DFT results

When ZnSe2(100)/TaON(11-1) is calculated with r²SCAN+rVV10 with HSE06 band edges, the valence band lineup (ZnSe2 measured from TaON) is 1.73 eV and the conduction band lineup (ZnSe2 measured from TaON) is 0.310 eV. We ran r²SCAN with HSE06 band edges on the amorphous Al2O3/CoRh interface (remark: a learned potential made the glass; doubtful) and found that its hole Schottky barrier is 3.54 eV. We ran r²SCAN+rVV10 with HSE06 band edges on Cu(100) on top of polar orthorhombic ZrO2(100) (remark: this method failed a lab check: a barrier's change between two metals on one substrate) and found that its electron Schottky barrier is 1.34 eV and its hole Schottky barrier is 4.16 eV. In the lab, Cu on ZrO2 shows a Schottky barrier for electrons of 3.25 eV (ALD film on (100) Si, internal photoemission). We ran r²SCAN+rVV10 on the Cr(110)–single-layer Bi2Te3 interface (remark: the sheet didn't stay whole) and found that its ideal work of separation (unrelaxed) is 3.39 J/m^2, its height of the monolayer above the substrate surface is 2.17 Å, its contact work function is 4.90 eV and its sheet-induced vacuum level shift is -0.480 eV. When SrCO3(100)/WSe2(0001), coincidence cell 2 is calculated with r²SCAN+rVV10 with HSE06 band edges, the valence band lineup (SrCO3 measured from WSe2) is -2.16 eV and the conduction band lineup (SrCO3 measured from WSe2) is 2.83 eV. We ran r²SCAN+rVV10 on SrTiO3(100) covered by GaSe(0001) (P63/mmc) and found that its W_sep is 0.330 J/m^2, its minimum atom–atom distance between film and substrate is 3.14 Å and its interface dipole is -0.146 eV. We ran r2SCAN on ZnAlSbTe (R3m) and found that its ρ is 4.81 g/cm^3, its cohesive energy is 2.75 eV atom⁻¹ and its density of states at the Fermi energy is 0.021 per eV per atom. When Fm-3m CaSe(100) on Pnma Ca2SiO4(100) is calculated with r²SCAN+rVV10 with HSE06 band edges, the valence band lineup (CaSe measured from Ca2SiO4) is 2.44 eV and the conduction band lineup (CaSe measured from Ca2SiO4) is -0.644 eV. We ran r²SCAN+rVV10 on ZnC4H2O4·2H2O (P21/c) and found that its compression modulus is 42 GPa. We ran r²SCAN+rVV10 with HSE06 band edges on BaSb2O6(10-12)/hexagonal GaN(11-20) and found that its valence band lineup (BaSb2O6 measured from GaN) is -2.60 eV and its conduction band lineup (BaSb2O6 measured from GaN) is -0.939 eV. When SrSiO3(10-1) covered by Pt(111) is calculated with r²SCAN+rVV10, the minimum atom–atom distance between film and substrate is 2.02 Å and the interface dipole is 1.13 eV. When α-W(111) covered by PdCoO2(0001), coincidence cell 3 is calculated with r²SCAN+rVV10, the W_sep is 5.46 J/m^2, the minimum atom–atom distance between film and substrate is 2.39 Å and the interfacial contact potential is 0.0100 eV.